DFT results

When a (010)-oriented ScHf<sub>2</sub>Zr<sub>3</sub>N<sub>6</sub> surface (C2/m) (14.4 Å thick) is calculated with hybrid DFT (HSE06), the computed energy band gap is 0.00 eV.
When Ba<sub>3</sub>P<sub>2</sub>S<sub>8</sub> (barium tetrathiophosphate) (P-3m1) is calculated with hybrid DFT (HSE06), the computed energy band gap is 3.12 eV.
We ran MS1 on a (010)-oriented SrAuP surface (Cmc2<sub>1</sub>) (11.5 Å thick) (remark: doubtful: it includes the strain energy of another functional's geometry) and found that its surface energy per unit area is 0.67 J m-2.
We ran DFT (r2SCAN) on a lithium dopant on a gallium site (5-fold site) in Sr<sub>2</sub>MgGa<sub>3</sub>Al<sub>4</sub> (C222) (on 1 of 9 sublattice sites) and found that its substitution energy is 0.94 eV.